PET-MAD-S 1.6 (machine-learned potential) predicts that ordered ZnS$_{0.2}$Se$_{0.8}$ (I$\bar{4}$) has an elastic modulus C$_{44}$ of 41.94 GPa, a ν$_H$ of 0.290, a speed of sound (longitudinal, polycrystalline) of 4.536 km/s, a v$_t$ (polycrystal) of 2.467 km/s and a Debye temperature Θ$_D$ from the average sound velocity of 292.1 K.

DFT-HSE06 predicts that a (110)-oriented surface of Br6 Cs2 Na1 Ti1 (Fm$\bar{3}$m) (11.5 Å film) has a net magnetization of 0.1 Bohr magnetons per atom.

r2SCAN+rVV10 predicts that the (001) surface of NiV2O6 (C2/c) (5.3 Å film) has a net magnetization of 0.2 Bohr magnetons per atom.

DFT-HSE06 predicts that a neutral aluminum-on-copper antisite in Al3 Cu1 Ru2 (P4/mmm) (24-atom cell) has a density of states within about 0.4 eV of the Fermi energy of 0.219 states/eV per atom.